DFT results

PBEsol predicts that NaBiSe₂ (R3̄m, No. 166) has an elastic constant C33 of 50.08 GPa, an elastic constant C44 of 22.46 GPa, a Poisson's ratio (Voigt–Reuss–Hill average) of 0.254, an aggregate compressional wave velocity V_P of 3.309 km/s, an isotropic aggregate V_S of 1.899 km/s and a Θ_D (elastic) of 210.9 K.
r2SCAN gives HfW₃Al₂C₂ (P3m1, No. 156) an elastic constant C33 of 341.0 GPa, an elastic constant C44 of 155.6 GPa, a Poisson's ratio (Voigt–Reuss–Hill average) of 0.245, an aggregate compressional wave velocity V_P of 5.534 km/s, an isotropic aggregate V_S of 3.214 km/s and a Θ_D (elastic) of 442.0 K.
PBEsol gives ReAl₂ (P6₃/mmc, No. 194) an elastic constant C33 of 209.1 GPa, an elastic constant C44 of 164.4 GPa, a Drude ħω_p (rms average over x, y and z) of 3.644 eV, a free-carrier plasma energy in the ab plane of 4.107 eV, a ħω_p,c of 2.471 eV and a direction-averaged ρλ of 18.25 10⁻¹⁶ Ω m².
LDA gives 2H-YCuO₂ an elastic constant C33 of 307.8 GPa, an elastic constant C44 of 12.58 GPa and a Poisson's ratio (Voigt–Reuss–Hill average) of 0.382.
PBEsol predicts that CsO3Cl (R3m) has an elastic constant C33 of 16.71 GPa, an elastic constant C44 of 8.45 GPa, a Poisson's ratio (Voigt–Reuss–Hill average) of 0.271, an aggregate compressional wave velocity V_P of 2.689 km/s, an isotropic aggregate V_S of 1.507 km/s and a Θ_D (elastic) of 185.9 K.
PBEsol gives LiBeAs (P4/nmm, No. 129) an elastic constant C33 of 98.64 GPa, an elastic constant C44 of 35.88 GPa, a Poisson's ratio (Voigt–Reuss–Hill average) of 0.232, an aggregate compressional wave velocity V_P of 5.455 km/s, an isotropic aggregate V_S of 3.221 km/s and a Θ_D (elastic) of 439.1 K.
PBEsol predicts that ScInGaN₃ (P3m1, No. 156) (+0.75% (0001) biaxial strain) has an elastic constant C33 of 382.8 GPa, an elastic constant C44 of 92.74 GPa, an E(ε) − E(0) of 1.586 meV/atom, a Poisson's ratio (Voigt–Reuss–Hill average) of 0.281, an aggregate compressional wave velocity V_P of 6.958 km/s and an isotropic aggregate V_S of 3.841 km/s.
PBEsol gives CaNi2P2 (I4/mmm) an elastic constant C33 of 237.3 GPa, an elastic constant C44 of 95.85 GPa, a Poisson's ratio (Voigt–Reuss–Hill average) of 0.242, an aggregate compressional wave velocity V_P of 6.756 km/s, an isotropic aggregate V_S of 3.939 km/s and a Θ_D (elastic) of 541.8 K.
PBEsol predicts that Ti₂HfCN₂ (I4/mmm, No. 139) has an elastic constant C33 of 637.9 GPa, an elastic constant C44 of 178.3 GPa, a Drude ħω_p (rms average over x, y and z) of 6.228 eV, a free-carrier plasma energy in the ab plane of 6.082 eV, a ħω_p,c of 6.511 eV and a direction-averaged ρλ of 8.394 10⁻¹⁶ Ω m².
PBEsol predicts that Ni3Cu3Sn2 (P-6m2) has an elastic constant C33 of 271.1 GPa, an elastic constant C44 of 60.31 GPa, a Poisson's ratio (Voigt–Reuss–Hill average) of 0.340, an aggregate compressional wave velocity V_P of 4.967 km/s, an isotropic aggregate V_S of 2.447 km/s and a Θ_D (elastic) of 347.5 K.
PBEsol predicts that Pt₃Al (I4/mcm, No. 140) has an elastic constant C33 of 333.7 GPa, an elastic constant C44 of 115.2 GPa, a highest Gamma-point phonon wavenumber of the calculated cell of 288.8 1/cm, a Poisson's ratio (Voigt–Reuss–Hill average) of 0.342, an aggregate compressional wave velocity V_P of 4.590 km/s and an isotropic aggregate V_S of 2.248 km/s.
PBEsol predicts that wurtzite BeO (P63mc) has an elastic constant C33 of 475.9 GPa, an elastic constant C44 of 137.0 GPa, a Poisson's ratio (Voigt–Reuss–Hill average) of 0.215, an aggregate compressional wave velocity V_P of 11.86 km/s, an isotropic aggregate V_S of 7.146 km/s and a Θ_D (elastic) of 1237 K. In experiments on BeO (P63mc), the C33 is 494 GPa (bromellite, 298 K), the C44 is 153 GPa (bromellite), the Poisson's ratio is 0.26 (hexagonal, ceramic, 99.5% pure), the longitudinal speed of sound is 12.157 km/s (wurtzite, 298 K, Hill average from single-crystal constants, ultrasonic pulse), the transverse speed of sound is 7.411 km/s (wurtzite, 298 K, Hill average of single-crystal elastic constants, ultrasonic pulse) and the Debye temperature is 1173 K (approximate).